{"compound": "Sr6IrRhC6P4N2", "space_group": "Pm, #6", "method": "r2SCAN meta-GGA", "theoretical band gap [eV]": 0.26}
{"compound": "orthorhombic MgGeN2", "space_group": "Pna21, #33", "system": "silicon substitutional on germanium (Si_Ge), 1 in 8", "method": "DFT (PBEsol)", "substitution energy [eV]": -2.33}
{"compound": "CdPo", "space_group": "F-43m, #216", "system": "neutral cadmium-on-polonium antisite (Cd_Po), 32-atom cell", "method": "MS1", "remark": "doubtful: the moment doesn't fit the electron count, so bands are partly filled on this k-mesh", "theoretical gap between filled and empty levels [eV]": 0.000}
{"compound": "TlMnCl3", "space_group": "Pnma, #62", "system": "(001) facet, 14.4 Å film", "method": "SevenNet-l3i5 (machine-learned potential)", "surface energy [J/m2]": 0.09}